r2SCAN+rVV10 run on interface between tin(100) and zirconia(210) (polar orthorhombic hafnia type) finished: interfacial separation = 2.17 Å